According to PET-OMat-S (machine-learned potential), NbMoAl (Imma) has a Hill shear modulus of 85.61 GPa, a modulus of elasticity (Hill average) of 220.9 GPa, a VRH Poisson's ratio of 0.290, a polycrystalline longitudinal elastic wave velocity v_l of 6.341 km s⁻¹, a polycrystalline shear wave velocity of 3.448 km s⁻¹ and a Debye temperature from elastic wave velocities of 449.0 K.